Simulation summary

Calculations on a neutral native P interstitial (Pᵢ) in In₅N₂P₃ (space group #8) (30-atom cell, from the pure elements) with r²SCAN yield a defect formation energy of 2.67 eV.
Calculations on Ag₃Cu₂Sc (space group #44) with PET-MAD-S 1.6 (machine-learned potential) yield a volume of 16.2 Å³/atom.
Calculations on a substitutional As impurity at the Te site (AsTe) (site 1 of 2) in InScTe₂ (space group #160) (1 in 14) with HSE06 yield a substitution energy of 0.96 eV.
With r²SCAN, we obtain for a substitutional Nb impurity at the Ta site (NbTa) in CrMo₂N₂Ta (space group #99) (1 in 4) (remark: doubtful: it includes the strain energy of another functional's geometry) a substitution energy of -0.04 eV.
Calculations on a 2D sheet of PtS₂ (space group #186) (1 layer) with sX-LDA yield an ionization energy of 6.97 eV.
Calculations on a substitutional F impurity at the S site (FS) (site 7 of 7) in ReS₇SeW₃ (space group #156) (1 in 21) with HSE06+D3(BJ) yield a density of states within about 0.4 eV of the Fermi level of 0.210 states/eV per atom.
Calculations on the (0001) surface of MgNi₃ (space group #194) (8.2 Å film) with LDA (remark: doubtful: it includes the strain energy of another functional's geometry) yield a surface energy of 1.98 J/m2.
Calculations on the (110) surface of Fe4Pt (space group I4/m) (4.6 Å film) with r²SCAN yield a surface energy of 2.66 J/m2.
With r2SCAN+SOC, we obtain for Cu₂In₃ (space group #164) a density of states within about 0.4 eV of the Fermi level of 0.334 states/eV per atom.
Calculations on a substitutional Bi impurity at the Se site (BiSe) (site 3 of 7) in Pt₂SSe₇Zr₂ (space group #156) (1 in 21) with r2SCAN+D3(BJ) yield a lattice constant a of 3.724 Å, a mean distance from the doped site to its 3 nearest neighbours of 2.988 Å and a change in volume per atom of 0.263 %.
Calculations on the (100) surface of GaO₄Rh (space group #109) (9.5 Å film) with r²SCAN yield a surface energy of 1.25 J/m2.
Calculations on CN₂Nb₂W (space group #187) with optB88-vdW yield a density of states within about 0.4 eV of the Fermi level of 0.257 states/eV per atom.
With WC, we obtain for LaNi3Zn2 (space group Cmcm) (remark: doubtful: it includes the strain energy of another functional's geometry) an energy of formation of -0.24 eV/atom.
Calculations on the (110) surface of Cl₆KV (space group #216) (6.8 Å film) with PBEsol yield a computed band gap of 0.88 eV.
With r²SCAN, we obtain for the (101) surface of Ti4VFe5 (space group P4/mmm) (11.4 Å film) (remark: doubtful) a work function of 3.76 eV.
With SOGGA11-X, we obtain for LaBiAl2O6 (space group R3) a computed widest gap near the Fermi level of 6.574 eV and a computed gap between filled and empty levels of 6.574 eV.
Calculations on a substitutional Ni impurity at the Pd site (NiPd) (next to 12 Cu) in Cu₇Pd₃ (space group #2) (1 in 9) with r²SCAN yield a substitution energy of 0.67 eV.
With r2SCAN+D3(BJ)-ATM, we obtain for AgW (space group #67) (remark: doubtful: it includes the strain energy of another functional's geometry) an energy of formation of 0.37 eV/atom.
Calculations on a neutral Fe vacancy (VFe) in FeO₆RuSr₂ (space group #12) (40-atom cell) with GAM yield a net spin moment of the cell of 23.92 μB and a largest spin moment on one atom of 3.930 μB.
With r2SCAN+rVV10, we obtain for NbCoGe (space group Pnma) a density of states within about 0.4 eV of the Fermi level of 0.525 states/eV per atom.
Calculations on a substitutional vanadium impurity at the Sc site (site 3 of 3) in monoclinic O₃Sc₂ (1 in 12) with r²SCAN yield a net spin moment of the cell of 2 μB.
With PBEsol, we obtain for Mo₉Ta₃W₄ (space group #221) an energy of formation of -0.11 eV/atom.
With SevenNet-0 (machine-learned potential), we obtain for Al₂GaRu₃ (space group #65) a lowest optical phonon at the zone centre (negative if imaginary) of 68.77 cm⁻¹.
With r2SCAN+SOC, we obtain for AlGa₂N₄Y (space group #25) a computed widest gap near the Fermi level of 2.017 eV and a computed gap between filled and empty levels of 2.017 eV.
With PBEsol, we obtain for the (001) surface of AsCrSe (space group #198) (9.0 Å film) a mean distance to the nearest neighbour of 2.434 Å, a distance between the film's outermost nuclei of 7.388 Å and a shortest distance between two atoms of 2.408 Å.
Calculations on Cs₂F₆RbSc (space group #225) with LDA (remark: doubtful: the cell and its end members may not have kept one structure) yield an energy of mixing from Cs3ScF6 and Rb3ScF6 in the Fm-3m structure of -50.79 meV/atom.
With HSEsol, we obtain for a (100) thin film of Ag₃Au₂ (about 10 Å thick) a work function of 4.77 eV.
Calculations on the (110) surface of Ca₃Sr₄ (space group #139) (9.7 Å film) with r2SCAN+SOC yield a work function of 2.65 eV.
Calculations on RbHg2InTe4 (space group I222) with HSE06 yield a computed widest gap near the Fermi level of 2.021 eV and a computed gap between filled and empty levels of 2.021 eV.
With r²SCAN, we obtain for a (100) film of Ir3Ni (about 8 Å thick, with Pt for the outermost Ir) a net moment of 0.28 μB/atom.
Calculations on CaLa₃Te₄ (space group #194) with PBEsol yield an elastic constant C33 of 75.97 GPa, an elastic constant C44 of 34.61 GPa and a Poisson's ratio (Hill average) of 0.333.
With HSE06+D3(BJ), we obtain for a substitutional Zr impurity at the Hf site (ZrHf) (site 1 of 2) in HfS₃SeTi (space group #2) (1 in 4) (remark: doubtful: the cells may differ in a second way, such as a distortion that only some of them made, so their differences needn't come from the stated change) a computed widest gap near the Fermi level of 0.740 eV and a computed gap between filled and empty levels of 0.740 eV.